Formula & Space group & Case & Theory & Electron work function [eV] \\
\hline
HfMoGe & Pnma, No. 62 & (112) face & r²SCAN+rVV10 & 4.3 \\
Mg6Pt & Cmcm & (101) surface & DFT (r2SCAN) & 3.5 \\
La3GdO & Pm-3m & (111) surface & r²SCAN+rVV10 & 3.3 \\
Ni3S2 & R32, No. 155 & (10-11) face, NM calculation & DFT (r2SCAN) & 4.7 \\